We ran PBEsol on polar orthorhombic (Pca21) ZrO2 with Mn on 9.38% of the cation sites and compensating vacancies on 4.69% of the O sites (stress-free, one quasi-random Zr29Mn3O61 cell, uniform polarization reversal with oxygen crossing the cation planes, through Pbcm) (remark: the same calculation in r2SCAN+rVV10 missed its lab check; a more distorted form of the stress-free polar phase is lower; real films switch at far lower fields) and found that its homogeneous-switching coercive field from the path's steepest slope, forward is 16.9 MV/cm and its intrinsic coercive field from the maximum slope of the switching path, backward is 11.7 MV/cm.
When an extra Rh atom in amorphous Al2O3 (charge +3, Fermi level at mid-gap, mean over cells' lowest sites) is calculated with PBEsol on r²SCAN geometries (remark: not checked against measurements; a learned potential made the glass), the insertion energy relative to bulk Rh is 5.02 eV and the E_sol vs. isolated Rh atom is -1.65 eV.
When an O atom (bonded to 4 In at 2.13 to 2.40 Å) in amorphous In-Ga-Zn-O (In:Ga:Zn = 2:1:1) (undefected host, quenched structure no. 7) is calculated with LAK on r²SCAN geometries (remark: such values missed their lab check; a learned potential made the glass), the nuclear quadrupole coupling constant C_Q of ¹⁷O is 1.17 MHz.
We ran ωB97M-V/SMD//B3LYP-D4 with 12 explicit outer waters on the aqueous reaction of [VO2(H2O)4]⁺ with C6H6O2 to form [VO(C6H5O2)(OH)(H2O)2]⁺ and 2 H2O (ligand, in any protonation state: catecholate) (remark: not checked against measurements, and ωB97M-V/SMD's mean absolute error on binding constants is 1.8 log units) and found that its log_10 K (25 °C) is 2.2 and its standard molar Gibbs energy of reaction at 25 °C is -12.3 kJ mol⁻¹.
When Zn/Ti co-doped rocksalt AlN with 4.17% Zn and 4.17% Ti on the cation sites (unstressed, disorder represented by a single Al44Zn2Ti2N48 quasirandom cell) is calculated with r²SCAN+rVV10, the crystal volume per cation-sublattice site is 16.71 Å³.
We ran HSE06 on hydrogen at an interstitial site paired with a nitrogen interstitial in AlN (aluminum nitride) (charge +1, spin 1/2, about C1 symmetry, nucleus: Al with 4 N at 1.83 to 1.90 Å, 2.66 Å from the atom with the most spin) (remark: the isotropic part lacks core polarization) and found that its ²⁷Al isotropic hyperfine coupling constant is 39.8 MHz and its ²⁷Al dipolar hyperfine coupling b (A∥ = a_iso + 2b) is 5.75 MHz.
When the gas-phase reaction SiH3(NEtMe) → SiH3(NHMe) + C2H4 is calculated with transition-state theory on ωB97M-V//PBE0-D3(BJ) (remark: not checked against measurements), the base-10 logarithm of the high-pressure limiting rate constant (in s⁻¹) at 200 °C is -18.9, the base-10 logarithm of the high-pressure limiting rate constant (in s⁻¹) at 300 °C is -13.3 and the base-10 logarithm of the high-pressure limiting rate constant (in s⁻¹) at 400 °C is -9.3.
When F on O's site in amorphous InGaZnO4 (at an O site originally bonded to Ga at 1.82 Å, Zn at 2.01 Å, In at 2.11 Å) is calculated with r2SCAN (remark: a learned potential made the glass; not checked against measurements; one site in one model), the ΔE for filling V_O with ½F2 (q = 0 → +1, EF = E_CBM, negative if favorable) is -4.43 eV and the ΔE for filling V_O with ½F2 (q = +2 → +1, EF = E_CBM, negative if favorable) is -4.61 eV.
When aluminum-site germanium in AlAs (aluminum arsenide) (1×10²⁰ cm⁻³ of defects in the +1 charge state, neglecting phonon-carrier scattering) is calculated with r²SCAN + T-matrix and Boltzmann transport (remark: this method missed its lab check on dopants that give free carriers; the defect's scattering is probably a little low), the phonon thermal conductivity kph at 300 K for a Casimir length of 20 nm is 8.30 W/mK, the phonon thermal conductivity kph at 300 K for a Casimir length of 100 nm is 20.5 W/mK and the phonon thermal conductivity kph at 300 K for a Casimir length of 1000 nm is 41.3 W/mK.
When Zn interstitial at the 30° Shockley partial dislocation in Si (silicon) (#227) (Burgers vector 1/6⟨112⟩, line along ⟨110⟩, glide plane (111), core structure: glide set, with its core atoms paired along the line, one defect per 15.4 Å of line) is calculated with r2SCAN, the nearest-neighbor distance of Zn at the dislocation core, charge state 0 is 2.59 Å, the Loewdin partial charge of the zinc atom at the dislocation core, for overall defect charge 0 is 0.81 e, the distance of the lowest-energy site from the dislocation core centre, charge state 0 is 0.5 Å and the excess Voronoi volume, in the undecorated dislocation core, of the lowest-energy site for defect charge 0 is 5.3 %.
We ran optB88-vdW on rev-vdW-DF2 geometries on an ordered monolayer of the sulfonic acid C4H10O3S (R-SO3H → RSO3* + H*, R = butyl, H* on a surface anion) on bare anatase TiO2(101) slab (remark: this kind of calculation missed its lab check) and found that its energetically most favorable coverage on a per-molecule basis (out of 2.58, 3.45 and 5.17) is 2.58 molecules/nm².
We ran r²SCAN-D4//PBE0-D3(BJ) on the gas-phase reaction TiCp2(OiPr)2 → TiCp2(OH)(OiPr) + propene (remark: not checked against measurements) and found that its enthalpy change of the reaction at 298 K is 70.5 kJ mol⁻¹.